DFT results

compound; case; functional; remark; equilibrium defect charge state across the full band gap of In₀.₅Ga₀.₅As [e]
regular As-As bond near the Al₂O₃/As-terminated In₀.₅Ga₀.₅As(001) interface; 1.2 Å into the In0.5Ga0.5As from interface 1, the upper As-terminated (001) face of In0.5Ga0.5As against Al2O3, at a site bonded to 1 As + 1 Ga + 1 In; HSE06 hybrid DFT; "one site in one model; shallow levels aren't counted"; 0.00